Computed values

- Hf2ZrSnSe7S (space group Cm): rev-vdW-DF2 formation energy per atom -1.09 eV atom⁻¹
- IrCo2Al4 (space group R-3m): r2SCAN+rVV10 formation energy per atom -0.54 eV atom⁻¹
- orthorhombic Rh5SiGe2 (space group Pmc21, no. 26): optB88-vdW (remark: doubtful: it includes the strain energy of another functional's geometry) formation energy per atom -0.39 eV atom⁻¹
- Ce2SeF4 (space group R-3m): PBEsol formation energy per atom -3.44 eV atom⁻¹
- V5Sn (space group Cmmm): HSE06 (remark: doubtful: it includes the strain energy of another functional's geometry) formation energy per atom -0.12 eV atom⁻¹
- tetragonal YbNi4As2 (space group P42/mnm, no. 136): HSE06 (remark: doubtful: it includes the strain energy of another functional's geometry) formation energy per atom -0.53 eV atom⁻¹
- BaNiGe (space group Pnma): LDA (remark: doubtful: it includes the strain energy of another functional's geometry) formation energy per atom -0.53 eV atom⁻¹
- monoclinic TaSn2S4Se2 (space group Cm, no. 8): r2SCAN+D3(BJ) (remark: doubtful: it includes the strain energy of another functional's geometry) formation energy per atom -0.66 eV atom⁻¹
- CuSn4 (space group Ccce): LDA (remark: doubtful: it includes the strain energy of another functional's geometry) formation energy per atom 0.04 eV atom⁻¹
- cubic Y6Al2C (space group Fm-3m, no. 225): PET-OMat-S (machine-learned potential) formation energy per atom -0.34 eV atom⁻¹
- hexagonal InGaSeTe (space group P63mc, no. 186): rVV10 formation energy per atom -0.40 eV atom⁻¹
- orthorhombic CdZn4Se4Te (space group Imm2, no. 44): LDA (remark: doubtful: it includes the strain energy of another functional's geometry) formation energy per atom -0.57 eV atom⁻¹
- orthorhombic Zr3Co3Zn2Hg (space group Amm2, no. 38): HSE06 (remark: doubtful: the cell isn't fully relaxed) formation energy per atom -0.26 eV atom⁻¹
- monoclinic NiVO4 (space group C2/c, no. 15): BLYP (remark: doubtful: it includes the strain energy of another functional's geometry) formation energy per atom -1.77 eV atom⁻¹
- monoclinic Mo2PtSe6 (space group C2/m, no. 12): r2SCAN+rVV10 formation energy per atom -0.54 eV atom⁻¹
- hexagonal Ti2NiAl3 (space group P63/mmc, no. 194): MS1 (remark: doubtful: it includes the strain energy of another functional's geometry) formation energy per atom -0.51 eV atom⁻¹
- monoclinic Mo2S2SeTe (space group Pm, no. 6): LDA (remark: doubtful: it includes the strain energy of another functional's geometry) formation energy per atom -0.79 eV atom⁻¹
- tetragonal Pd8In (space group I4/mmm, no. 139): PBEsol formation energy per atom -0.22 eV atom⁻¹
- rhombohedral In6NP4As (space group R3, no. 146): PET-OMAD-S (machine-learned potential) formation energy per atom -0.12 eV atom⁻¹
- orthorhombic Co2AgNi6Cu6 (space group Fmm2, no. 42): r2SCAN+rVV10 (remark: doubtful: it includes the strain energy of another functional's geometry) formation energy per atom 0.10 eV atom⁻¹
- rhombohedral NiTeS2 (space group R-3m, no. 166): MACE-MPA-0 (machine-learned potential) formation energy per atom -0.13 eV atom⁻¹
- triclinic HfZrSe6 (space group P-1, no. 2): PET-MAD-S 1.6 (machine-learned potential) (remark: doubtful: it includes the strain energy of another functional's geometry) formation energy per atom -1.20 eV atom⁻¹
- monoclinic RuCu5 (space group C2/m, no. 12): PBEsol formation energy per atom 0.14 eV atom⁻¹
- monoclinic Hf2CoSn (space group P21/m, no. 11): r2SCAN formation energy per atom -0.33 eV atom⁻¹
- BaSrCu2O3 (space group P-1): r2SCAN formation energy per atom -1.87 eV atom⁻¹
- RhPoAt (space group C2/m), sheet, 1 layer: rVV10 formation energy per atom -0.10 eV atom⁻¹
- tetragonal ScNi2Al2 (space group P4/nmm, no. 129): r2SCAN-L (remark: doubtful: it includes the strain energy of another functional's geometry) formation energy per atom -0.54 eV atom⁻¹
- Zr2TiV3N8 (space group Cm): r2SCAN formation energy per atom -1.41 eV atom⁻¹
- HfZrPt12Ag2 (space group I4/mmm): SCAN+rVV10 (remark: doubtful: it includes the strain energy of another functional's geometry) formation energy per atom -0.65 eV atom⁻¹
- monoclinic Ag3ScAl2O6 (space group C2/m, no. 12): PBEsol formation energy per atom -2.13 eV atom⁻¹
- tetragonal NdCo2P2 (space group I4/mmm, no. 139): PBEsol formation energy per atom -1.09 eV atom⁻¹
- trigonal HgZn2Se2Te (space group P3m1, no. 156): MS0 (remark: doubtful: it includes the strain energy of another functional's geometry) formation energy per atom -0.45 eV atom⁻¹